Calculated properties

At the r2SCAN level, a N atom occupying an O lattice site (NO) (site 3 of 4) in orthorhombic SrLaTi2O6 (Pmn21, No. 31) (1 out of 24) shows a substitutional energy of 2.86 eV.
At the BEEF-vdW level, monoclinic Al2Si2SO5 (Cm, No. 8) shows a hole effective mass mh* harmonically averaged over directions of 2.137 m0 and a ΔH_mix relative to AlSiO3 (P-31m) and AlSiS3 (P-31m) of 70.59 meV per atom.
At the HSE06+D3 level, a Se atom occupying an I lattice site (SeI) (site 1 of 2) in orthorhombic NbBr2I2 (Immm, No. 71) (1 out of 16) shows a calculated widest band gap in the vicinity of the Fermi level of 1.397 eV, a calculated HOMO-LUMO energy gap ΔEHL of 1.397 eV, a net spin magnetic moment per cell of 1 μ_B and a max. atomic spin moment ms of 0.406 μ_B.
According to vdW-DF2, tetragonal Ga4Si2SeS (I-4, No. 82) has a V/N of 25.0 Å^3/atom.
According to N12, monoclinic Sc5ZrSb6 (C2/m, No. 12) (remark: doubtful: it includes the strain energy of another functional's geometry) has an E_form of -0.80 eV per atom.
According to PET-OMat-S (machine-learned potential), orthorhombic Sc3Hf2ZrIr6 (Cmmm, No. 65) has a V/N of 17.4 Å^3/atom.
At the LDA level, Ru7CoAl8 (Cmmm) shows a D(E) averaged from about 0.4 eV below to about 0.4 eV above EF of 0.745 states/eV per atom.
At the r2SCAN level, a Cd atom occupying an In lattice site (CdIn) in tetragonal Sc3In2Al (P4/mmm, No. 123) (1 out of 8) shows a unit-cell parameter a of 3.172 Å, a length of lattice vector c of 12.66 Å, an average nearest-neighbor distance at the 12-coordinate dopant site of 3.138 Å and a relative variation of the volume per atom of -0.198 %.
According to HSE06, the tetragonal Hf2TiNbN4 (100) surface (I-4m2, No. 119) (6.6 Å thick layer) has a D(E) averaged from about 0.2 eV below to about 0.2 eV above EF of 0.285 states/eV per atom.
At the r2SCAN level, trigonal Ba2Al3GaO8 (P3, No. 143) shows a V/N of 15.1 Å^3/atom.
According to HSE06, the neutral O self-interstitial (O(i)) in monoclinic SrHfP2O8 (C2/m, No. 12) (36-site supercell) has a greatest distance moved by any host atom of 0.361 Å.
According to HSE06, a Cd atom occupying a Mg lattice site (CdMg) in tetragonal Mg2In9Ga (P4/mmm, No. 123) (1 out of 4) has a substitutional energy of 0.33 eV.
At the WC level, Ti2TaSiGe5 (C2) shows a D(E) averaged from about 0.4 eV below to about 0.4 eV above EF of 0.348 states/eV per atom.
At the LDA level, an In atom occupying a Ti lattice site (InTi) in monoclinic HfTiS2Se2 (P2/m, No. 10) (1 out of 4) (remark: doubtful: it includes the strain energy of another functional's geometry) shows a substitutional energy of 3.19 eV.
At the SCAN+rVV10 level, monoclinic HfTiS4 (C2/m, No. 12) (remark: doubtful: it includes the strain energy of another functional's geometry) shows an E_form of -1.69 eV per atom.
At the PBEsol level, monoclinic HfW3C4 (C2/m, No. 12) shows a V/N of 10.7 Å^3/atom.
At the HSE06 level, tetragonal CsIBrF (I4/mmm, No. 139) shows a D_calc of 4.020 g/cm^3, a mean distance to the closest neighbouring atom of 2.682 Å, a unit-cell parameter a of 6.211 Å, a length of lattice vector c of 15.36 Å, a mean nearest-neighbour (NN) distance of iodine for a coordination number of 2 of 2.535 Å and a mean nearest-neighbour (NN) distance of bromine for a coordination number of 2 of 2.566 Å.
At the HSE06 level, the (100) surface of Rb2CuAuCl6 (I4/mmm) (7.0 Å film) shows a calculated band gap Eg of 1.96 eV.
According to r2SCAN+D3(BJ), a neutral Y vacancy in Y2CI2 (P-3m1) (45-atom cell) has a mean outward NN displacement Δr around the defect of 0.260 Å and a greatest distance moved by any host atom of 0.261 Å.
According to r2SCAN, orthorhombic HfRhSi (Pnma, No. 62) has a K0 of 203 GPa.
According to HSE12+SOC, the tetragonal BaZn2AlSn (100) surface (I4mm, No. 107) (9.2 Å thick layer) (remark: doubtful: it includes the strain energy of another functional's geometry) has a surface energy σ of 0.78 J/m².
At the r2SCAN level, a neutral Ge-site vacancy (VGe) (site 3 of 3) in monoclinic Ge3Si (P21/m, No. 11) (32-site supercell, μ_Ge at the Ge-rich limit) shows an E_form of 2.73 eV.
According to r2SCAN, a Cl atom occupying a Se lattice site (ClSe) (site 5 of 6) in triclinic Rb2ZnP2Se6 (P-1, No. 2) (1 out of 24) (remark: doubtful: it relaxed to a cell whose proportions differ from the given one's by over 8%) has a net spin magnetic moment per cell of 1 μ_B and a max. atomic spin moment ms of 0.243 μ_B.
At the r2SCAN+rVV10 level, a neutral Ba-site vacancy (VBa) in tetragonal Ba2RuN2 (I4/mmm, No. 139) (25-site supercell) shows a calculated widest band gap in the vicinity of the Fermi level of 0.508 eV and a calculated HOMO-LUMO energy gap ΔEHL of 0.000 eV.